Calculated properties

| compound | symmetry | case | functional | result |
|---|---|---|---|---|
| monoclinic SiTeS | #14 | (100)-oriented surface | r²SCAN+rVV10 | surface energy 0.1 J/m² |
| cubic Rb₃Bi₂(PO₄)₃ | #230 | - | derived from HSE06, and from the study of self-trapping (r²SCAN, with the carrier's self-interaction removed), with any spin-orbit correction | computed band gap, with any spin-orbit shift, less the depth of the self-trapped electron's level 1.31 eV |